Simulation summary

At the r2SCAN+rVV10 level, Zr adatom on free-standing single-layer 1T-PtSe2 with a V_Pt monovacancy (saddle-point geometry for through-sheet diffusion) shows a vertical displacement from the sheet midplane, upward positive of -0.07 angstrom, a q_Bader(Zr) of 1.92 e, a site-projected moment of Zr (Hirshfeld scheme) of 0.04 μB, a total spin moment M_tot of 0.0 μB, a minimum Zr–Se distance of 2.48 angstrom and a minimum Zr–Pt distance of 2.55 angstrom. At the DFT (r2SCAN) level, a pair made of the indium vacancy and substitutional nitrogen on the oxygen site (VIn–NO) in bixbyite In2O3 (Ia-3) (In site with 6 O ligands, mean bond length 2.19 Å, net spin moment 0 μB when the charge is +2 and 1 μB when it is +1) (remark: it has rearranged away from the named sites; one charge is never the lowest (negative U)) shows a mass-weighted displacement ΔQ between charge states +2 and +1 of 2.98 amu^½ Å and a largest shift in atomic position between the relaxed +2 and +1 charge states of 0.23 angstrom.